DFT results

HSE06 ΔSCF on r2SCAN+rVV10 geometries predicts that a C atom (in C2H5; bonded to 3 H and C) of reacted GaEt3 (split into C4H10Ga (on Ge) and C2H5 (on Si)) on bare Si₀.₅Ge₀.₅(100) slab with surface dimers buckled in a p(2 × 2) pattern (adsorbate coverage of 0.82 per nm²) (remark: not checked against measurements; one random arrangement of the alloy; other products may be lower) has a carbon 1s core-electron binding energy shift (ΔCEBE) relative to the C site bonded to 3 H and one C in gaseous Ga(C2H5)3 of -0.97 eV.

PBEsol ΔSCF on r2SCAN+rVV10 geometries predicts that a C atom (bonded to 3 H and Hf, and to 3 Mo of the surface) of intact adsorbed Hf(MeCp)2Me(OMe) on bare Mo(110) (coverage 0.65 per nm²) (remark: not checked against measurements; partly dissociated, with a bond stretched by over 18%; at best metastable, as a reacted form is lower) has a core-level C 1s binding-energy shift (relative to C bonded to 3 H and Hf in gaseous Hf(MeCp)2Me(OMe), after adding the adsorbate-free surface's work function) of 1.46 eV.

HSE06 ΔSCF on r2SCAN geometries gives Si-site Ti paired with F in an interstitial position in 4H-carborundum in #186 (4H polytype, charge -1, on the Si site with 4 C at 1.89 to 1.90 Å, atom: C with 3 Si at 1.83 to 1.89 Å, 1 Ti at 2.06 Å and 1 F at 2.33 Å, 2.1 Å from the defect) (remark: such values missed their lab check) a C 1s BE shift referenced to the same crystallographic site in the pristine host of -0.96 eV and a C 1s core-level binding energy shift relative to the average over C sites in the perfect crystal of -0.99 eV.

PBEsol ΔSCF on r2SCAN+rVV10 geometries predicts that a C atom (bonded to N and 3 C) of intact adsorbed Ta(NtBu)(NEt2)3 on pristine ruthenium (0001) substrate (adsorbate coverage of 0.63 per nm²) (remark: not checked against measurements) has a core-level C 1s binding-energy shift (relative to C bonded to N and 3 C in gaseous Ta(NtBu)(NEt2)3, after adding the adsorbate-free surface's work function) of 0.32 eV.

RPBE ΔSCF on r2SCAN+rVV10 geometries predicts that a C atom (in CH3; bonded to 3 H, and to 3 Ta of the surface) of reacted AlMe3 (split into C2H5Al (on Ta), H (on Ta) and CH3 (on Ta)) on bare Ta(110) (coverage 0.81 per nm²) (remark: not checked against measurements; other products may be lower) has a vacuum-referenced C 1s BE shift (adsorbate-free substrate's work function added) from the vapor-phase AlMe3 value for C with bonds to 3 H and Al of -0.61 eV.

r2SCAN ΔSCF on r2SCAN+rVV10 geometries gives a C atom (bonded to 3 H and N; one of 4 alike) of intact adsorbed Mo(NtBu)2(NMe2)2 on bare Cu(111) (coverage 0.67 per nm²) (remark: not checked against measurements) a core-level C 1s binding-energy shift (relative to C bonded to 3 H and N in gaseous Mo(NtBu)2(NMe2)2, after adding the adsorbate-free surface's work function) of -0.40 eV, an initial-state part of the C 1s shift (relative to C bonded to 3 H and N in gaseous Mo(NtBu)2(NMe2)2, after adding the adsorbate-free surface's work function) of 1.72 eV and a final-state (screening) part of the C 1s shift (relative to C bonded to 3 H and N in gaseous Mo(NtBu)2(NMe2)2, after adding the adsorbate-free surface's work function) of -2.12 eV.

RPBE ΔSCF on r2SCAN+rVV10 geometries predicts that a C atom (bonded to N and 3 C; C-N 1.49 Å, C-C 1.53 to 1.54 Å) of intact adsorbed W(NtBu)2(NMe2)2 on TiSi₂(001) (Strukturbericht C54, clean surface) (adsorbate coverage of 0.64 per nm²) (remark: not checked against measurements; the thin slab distorts; the surface is metastable, as it has a lower form; partly dissociated, with a bond stretched by over 18%; a bond of the surface opens) has a core-level C 1s binding-energy shift (relative to C bonded to N and 3 C in gaseous W(NtBu)2(NMe2)2, after adding the adsorbate-free surface's work function) of -1.64 eV.

r2SCAN ΔSCF on r2SCAN+rVV10 geometries gives a C atom (in C6H18HfN3; bonded to 3 H and N; one of 6 alike) of the adsorbed product of the step O-H* + Hf(NMe2)4 → O-Hf(NMe2)3* + HNMe2 on hydroxylated h-La₂O₃(0001) with 10.0 OH nm⁻² (adsorbate coverage of 0.83 per nm²) (remark: not checked against measurements; one of several forms of this termination; the surface is metastable, as it has a lower form; the product may have lower forms; a little less sure, as it converged slowly) a C 1s CLS referenced to C bonded to 3 H and N in free Hf(NMe2)4, average of 8 like atoms of -1.98 eV and a final-state (screening) contribution to the C 1s core-level shift relative to C bonded to 3 H and N in gaseous Hf(NMe2)4, a mean over 8 such atoms of -0.98 eV.